A (10-10) film of WN (about 8 Å thick, with In for the outermost W) was studied in PBE, where its work function equals 3.67 eV.
Within optB88-vdW, SiO2 (I-4) (remark: doubtful: it includes the strain energy of another functional's geometry) is found to have a formation energy of -2.76 eV/atom. Measurements on SiO2 (α quartz, P3121) find a formation enthalpy of -911 kJ/mol (298.15 K).
InGaSeTe (R3m) was studied in PBE+D3 (remark: doubtful: it includes the strain energy of another functional's geometry), where its formation energy equals -0.45 eV/atom.
Within PBEsol, Cd substituting for In in ScInSi2O7 (C2) (1 in 4) is found to have a net spin moment of the cell of 1 μB and a largest spin moment on one atom of 0.115 μB.
The (10-10) surface of GaAl5N6 (P31m) (9.4 Å film) was studied in SevenNet-l3i5 (machine-learned potential), where its surface energy equals 2.22 J/m2.
Cd_Au in Li-Au-Sn compound LiAuSn (P63/mmc) (x_Cd = 8.33%) was studied in PBE, where its density of states within about 0.4 eV of the Fermi level equals 0.271 states/eV per atom.
the ZnGePAs (11-20) surface (R3m) (film 4.0 angstroms in thickness) was studied in PBE, where its ionization potential equals 5.52 eV.
Within r2SCAN+D3(BJ), Sb4Te5Se (Pm) (remark: doubtful: it includes the strain energy of another functional's geometry) is found to have a formation energy of -0.14 eV/atom.